DFT results

Within r²SCAN on r²SCAN+rVV10 geometries, a surface Cu atom (bonded to 8 Cu, and to F of the adsorbate; 0.1 Å above the adsorbate-free surface's top heavy atom; one of 6 alike) beside reacted SF6 (split into F3S (with no bond to the surface) and 3 × F (on Cu)) on bare Cu(100) (coverage 0.99 per nm²) (remark: other products may be lower) is found to have a ground-state QTAIM charge of Cu of 0.22 e, a Q_Bader of Cu (final state, incl. core-hole charge) of 0.71 e and a highest minus lowest initial-state Cu 2p3/2 core-level shift (CLS) among like atoms of 0.06 eV.

A surface Cu atom (bonded to O, and to O of the adsorbate; 0.6 Å below the adsorbate-free surface's top heavy atom) beside intact adsorbed acetic acid on bare Cu2O(111) surface (θ = 0.81 nm⁻²) was studied in r²SCAN on r²SCAN+rVV10 geometries (remark: another termination may be more stable; the surface is metastable, as it has a lower form; includes a rearrangement of the slab), where its ground-state QTAIM charge of Cu equals 0.59 e and its Q_Bader of Cu (final state, incl. core-hole charge) equals 1.16 e.

A single additional Cu atom in NiSi [Pnma, orthorhombic] (in a Ni site, the original Ni pushed off it) was studied in DFT (r2SCAN), where its Bader charge on Cu equals -0.07 e, its Cu site moment, m(Cu) equals 0 μB, its relaxation volume ΔV_rel equals 15.6 Å3, its nearest Cu–Si separation equals 2.33 Å and its nearest Cu–Ni separation equals 2.46 Å.

The arsenic-copper pair (As(Ga)–Cu(Ga)) in zinc blende GaAs (charge 0, atom: Cu with 4 As at 2.32 to 2.36 Å, part of the defect) was studied in DFT (r2SCAN), where its Cu Bader charge q (ground state) equals 0.19 e.

Within DFT (r2SCAN), copper on the nickel site (Cu(Ni)) in NiSi2 [Fm-3m, cubic] is found to have a Bader charge on Cu of -0.65 e, a Cu site moment, m(Cu) of 0 μB, a relaxation volume ΔV_rel of 5.3 Å3 and a nearest Cu–Si separation of 2.38 Å.